TiAl2(100) (Pmmn, #59), thickness t = 7.7 Å; LDA (remark: doubtful: it includes the strain energy of another functional's geometry); surface energy: 1.72 J/m2